| compound | space group | system | theory | strain component in the direction normal to (0001) [%] |
|---|---|---|---|---|
| Cr5Te8 | P-3m1 | -1% (0001) biaxial strain | PBE | 1.160 |
| Sb2FeGaO6 | R3 | -3% (0001) biaxial strain | PBE | 0.414 |
| Ta5MoN6 | P-6m2 | +1.2% (0001) biaxial strain | r2SCAN | -0.460 |
| MoRh | R-3m | +1% (0001) biaxial strain | PBEsol | -0.542 |